Crystal; System; Method; Spin moment inside the atomic spheres of the hydrogen at 1.76 fs [μB]; Spin moment inside the atomic spheres of the hydrogen at 4.14 fs [μB]; Spin moment inside the atomic spheres of the hydrogen at 9.08 fs [μB]; Spin moment inside the atomic spheres of the hydrogen at 16.5 fs [μB]
Si(111), with one OH on each top Si atom; recoil ejection of H from the surface, kick along the outward normal to the H atom, which has 1 H-O bond to the surface and lies 0.01 Å below the highest atom, 1.15 nm² cell at 0 K, one trajectory after a recoil of 5.394 eV; r2SCAN molecular dynamics; 0.00; 0.00; 0.33; 0.38